Crystal  Space group  System  Method  Remark  Result
m-ZrO2 (010) slab in vacuum (P21/c, 4 cation layers)  -  unpassivated  HSE06 on r2SCAN+rVV10 geometries  not checked against measurements; the film left that phase as it relaxed, and what it became depends on the search; the k-mesh can miss a band edge  ionisation energy I (mean of top and bottom faces) 9.07 eV; χ (mean of both faces) 3.70 eV; calculated E_gap (counting any surface states) 5.38 eV
Ru(0001) with 1.0 F per nm² on its terrace  -  etch step *RuO2 + *F → RuO2F(g) (the Ru is an adatom, and takes F from the terrace), 1.01 nm² cell  r2SCAN+rVV10  not checked against measurements; the open-shell product is less sure  reaction energy with the separated products as the final state 4.90 eV; product desorption energy 5.08 eV
InAs (F-43m) with C on 1.56% of the As sites (2.8×10²⁰ cm⁻³)  -  periodic array of neutral dopants, at the undoped r2SCAN+rVV10 lattice, no spin-orbit coupling  TASK on r2SCAN geometries  not checked against measurements  ΔEV on doping (host-core aligned) 0.017 eV; valence-band-edge spectral weight after doping 99 %; C-projected weight of the valence-band edge 1.2 %; host-core-aligned shift of the conduction band minimum (CBM) with doping -0.038 eV; fraction of spectral weight preserved at the conduction band edge 98 %; fraction of the conduction band edge state on carbon 1.4 %
GeSi3  P-4m2  Er on Ge's site, an ordered alloy  r2SCAN with HSE06 band edges  this method missed its lab check on levels  ZPL position for electron capture by a center of charge 0 0.73 eV; reorganisation energy λ for electron capture by a centre of charge 0 0.11 eV; mean phonon energy of the q → q − 1 electron-capture transition with q = 0 24 meV; lower bound on the HR factor for electron capture at charge 0 4.6; classical barrier height Eb for radiationless electron capture at defect charge 0 0.87 eV; PL band width W(300 K) for electron capture by the 0 state 0.18 eV
c-BAs  -  substitutional carbon on the boron site (C_B), q = +1, without phonon-carrier scattering  r2SCAN + T-matrix and Boltzmann transport  this method missed its lab check on dopants that give free carriers  phonon thermal conductivity at 300 K and a defect density of 1 × 10¹⁷ cm⁻³ 1450 W m-1 K-1; phonon heat conductivity for 1 × 10¹⁸ defects per cubic centimetre at 300 K 1430 W m-1 K-1; kL (300 K, defect conc. 1e19 cm⁻³) 1280 W m-1 K-1; phonon thermal conductivity at 300 K and a defect density of 1 × 10²⁰ cm⁻³ 687 W m-1 K-1; lattice thermal conductivity at 300 K for a defect concentration of 1 × 10²¹ cm⁻³ 219 W m-1 K-1
reaction tmeda* → CH3N(CH3)CH2CHN(CH3)CH3* + H* on Si-terminated CoSi2(111)  -  tmeda: tetramethylethylenediamine  harmonic transition-state theory on optB88-vdW//rev-vdW-DF2  the same calculation in rev-vdW-DF2 missed its lab check on barriers  log10 of the rate constant of the forward reaction in s⁻¹ at 200 °C 1.0; log10 of the rate constant of the forward reaction in s⁻¹ at 300 °C 3.2; log10 of the rate constant of the forward reaction in s⁻¹ at 400 °C 4.7; log10 of the reverse rate constant in s⁻¹ at 300 °C, per site at unit coverages 4.2; log10 of the probability of reaction per surface impingement from the gas at 300 °C -2.1
B3 AlAs  -  substitutional titanium on the aluminum site (Ti_Al), at the chemical-potential limit giving the lowest formation energy, Δμ(Ti) = -2.13 eV, Δμ(Al) = -1.25 eV (elemental references)  r2SCAN with HSE06 band edges  not checked against measurements  defect formation energy of the +1 charge state for EF at the valence band edge 0.68 eV; defect formation energy of the 0 charge state for EF at the valence band edge 1.69 eV; defect formation energy of the -1 charge state for EF at the valence band edge 3.50 eV; midgap formation energy 1.69 eV
gas-phase abstraction Hf(N(CH3)2)4 + H → Hf(CH3NCH2)(N(CH3)2)3 + H2  -  -  PW6B95-D3(BJ)//ωB97X-D3(BJ)  the same calculation in ωB97M-V missed its lab check on transition metals' reaction enthalpies  enthalpy change from reactants to products at 298 K -66.1 kJ mol⁻¹
HfSi  Pnma  native silicon interstitial (Si_i), non-split, open-site interstitial, lowest E_f of those found  RPBE + dilute-defect thermodynamics with r2SCAN vibrations  not checked against measurements  log10 of the equilibrium defect site fraction (per lattice site) at 400 °C, on-stoichiometry -30.7; log₁₀ of the thermal-equilibrium defect concentration per lattice site at 400 °C for an 0.2 at.% Hf excess -42.8; log₁₀ of the thermal-equilibrium defect concentration per lattice site at 400 °C for an 0.2 at.% Si excess -22.3
bare α-Al2O3(0001)  -  surface Al atom (bonded to 5 O; 0.6 Å below the adsorbate-free surface's top heavy atom) beside reacted ZnMe2 (split into CH3Zn (on O) and CH3 (on Al)), coverage 0.73 per nm²  r2SCAN ΔSCF on r2SCAN+rVV10 geometries  its lab check passed, but had no case like this; other products may be lower  Al 2p3/2 binding energy shift relative to the substrate peak -0.20 eV; initial-state contribution to the Al 2p3/2 core-level shift relative to the substrate peak -0.39 eV; final-state relaxation term in BE(Al 2p3/2) − BE(substrate Al 2p3/2) 0.19 eV
gas-phase dissociation ZrCl2(OEt) → ZrCl2 + OEt  -  -  CCSD(T)//ωB97X-D3(BJ)  not checked against measurements; a structure keeps a stray imaginary mode  energy required to break the bond at T = 0 K 5.43 eV
gas-phase dissociation Ru(allyl)Br(CO) → Ru(allyl)(CO) + Br  -  -  PBE0-D3(BJ)//ωB97X-D3(BJ)  not checked against measurements  energy required to break the bond at T = 0 K 3.47 eV
a-InGaZnO4 at a low density of 5.53 g/cm³  -  O atom (bonded to 1 Ga and 2 Zn; to 2 Ga and 1 Zn without the defect; 3.73 Å from the defect) at an O vacancy (charge +2; the missing O was bonded to 2 In, 1 Ga and 1 Zn; nearest metals Ga at 2.2 Å, In at 2.3 Å, In at 2.6 Å, Zn at 3.7 Å and Zn at 3.7 Å)  r2SCAN meta-GGA  such values missed their lab check; a learned potential made the glass; includes a lasting rearrangement of the glass  nuclear quadrupole coupling constant C_Q of ¹⁷O 4.00 MHz; EFG tensor asymmetry 0.40
one Nb atom adsorbed on free-standing monolayer graphene with a pentagon-heptagon grain boundary of tilt angle 21.8°  -  relaxed adsorption geometry  r2SCAN+rVV10  -  QB(Nb) 1.31 e; minimum Nb–C distance 2.26 angstrom
4H-SiC  P63mc  Cl on C's site next to interstitial F, 4H polytype, charge 0, on the C site with 4 Si at 1.88 to 1.90 Å  r2SCAN meta-GGA  -  Bader charge on a single Si atom at 1.8 Å from the defect centre 2.76 e; Bader charge on a single Si atom at 2.2 Å from the defect centre 2.67 e; Bader charge on a single Si atom at 2.6 Å from the defect centre 1.98 e; mean QTAIM charge q(C) of 2 atoms 2.7 Å from the centre of the defect -2.71 e; mean QTAIM charge q(C) of 2 atoms 2.8 Å from the centre of the defect -2.71 e; mean QTAIM charge q(Si) of 2 atoms 2.9 Å from the centre of the defect 2.75 e
KNa2  P63/mmc  r²SCAN geometry  LAK + Boltzmann transport with a constant relaxation time  the same calculation in r2SCAN missed its lab check on Hall coefficients for a constant mean free path; a lower, magnetic state may exist  ordinary RH (B ∥ a, B → 0, 295 K) -3.35 ×10⁻¹⁰ m³/C; low-field ordinary Hall coefficient RH at 295 K for B ∥ c -2.22 ×10⁻¹⁰ m³/C; ordinary RH at 295 K (low-field limit, directional average, negative if electron-like) -2.98 ×10⁻¹⁰ m³/C
amorphous SiO2 with one added Mo atom  -  most stable site in each amorphous cell, cell-averaged  r2SCAN meta-GGA  not checked against measurements; a learned potential made the glass  transition level ε(3+/2+) measured from the VBM 0.10 eV; transition level ε(2+/+) measured from the VBM 2.29 eV; transition level ε(+/0) measured from the VBM 3.59 eV
α-cristobalite SiO2(101) with 4.9 single silanols per nm²  -  etch step (*O)TiF3 + HF(g) → *OH + TiF4(g) (HF breaking the last Ti-O back bond; once the site has reacted with 2 HF; Ti in place of the reacting Si atom; the site also has a dative bond to *OH), 1.63 nm² cell  HSE06-D3(BJ)//r2SCAN+rVV10 with a ωB97M-V cluster correction  not checked against measurements  reactant adsorption energy (negative if bound) -0.51 eV; reaction energy ΔEr (free reactants → free products) 0.53 eV; reaction energy from separated reactants to adsorbed products -0.12 eV
the reaction MoOBr3* → MoOBr2* + Br* on Mo(110) precovered with 8.9 C per nm²  -  1.12 nm² cell  rev-vdW-DF2  this method missed its lab check on clean surfaces' barriers; the surface itself rearranges; the layer rearranges into a higher form than its reference, and a lower one may exist; an adsorbed state may be short-lived; the layer rearranges into a lower form than its reference; the layer has a lower arrangement that the search missed; may include a further rebuilding of the surface  reverse activation barrier from the separately adsorbed products 1.16 eV
bare W(110)  -  reaction Mo(C6H6)2 → Mo(C6H6)* + C6H6* at a full inhibitor layer of butanethiol (bound by BuSH → C4H9* + S* + ½ H2; 2.7 per nm²), 1.48 nm² cell  optB88-vdW//r2SCAN+rVV10  not checked against measurements; a structure isn't fully relaxed; from a constrained structure, not a true saddle; the inhibitors move aside, over an unknown barrier  ΔETS (vs. separated reactants) 1.20 eV; change in transition-state energy due to the inhibitor (inhibited − uninhibited, most favorable site on each) 3.98 eV
TiAl  P4/mmm  carbon diffusing interstitially, slowest direction, parallel to [001]  PBEsol + harmonic transition-state theory on rescaled r2SCAN geometries and vibrations  not checked against measurements; run without spin, though r2SCAN would give the crystal moments; reaching this path from the most stable site may cost more  log₁₀ D (D in m²/s) at 100 °C -40.2; log₁₀ D (D in m²/s) at 400 °C -24.5; log₁₀ D (D in m²/s) at 800 °C -17.4; effective activation energy of diffusivity, −kB d(ln D)/d(1/T), at 400 °C 2.60 eV; log₁₀ of the diffusivity prefactor in m²/s at 400 °C -5.1
Si–N bond cleavage in Si(NH2)F2-NH2 (silicon nitride cluster model) via acid hydrolysis with aqueous H3O⁺  -  plus 3 explicit H2O, etchant conc. 1 M, proceeding associatively  r2SCAN-D4/SMD//B3LYP-D4  this method missed its lab check; in ωB97M-V/SMD it lies below a neighboring minimum, so is no barrier from that side  Gibbs energy ΔG of transition state 3 (hydrogen transfer step) with respect to infinitely separated reactants at 25 °C -42.3 kJ mol⁻¹
Mo3Si  Pm-3n  fluorine in an interstitial position (F_i), other low-energy F position, 1 Si + 3 Mo coordination, distance to nearest ideal Si site 1.35 Å  r2SCAN meta-GGA  -  lowest of the three local vibrational mode energies of F (host atoms fixed) 45 meV; second-lowest of the three local vibrational mode energies of F (host atoms fixed) 45 meV; energy of the highest of the three local vibrational modes of F in a frozen host lattice 50 meV
free pair of neutral fluorine and vanadium atoms  -  lowest-energy electronic solution found, vs. two non-interacting atoms  scalar-relativistic CCSD(T)  not checked against measurements; less sure, as one determinant describes the pair poorly  two-body interaction energy at 0.2 Å separation 4287.6 eV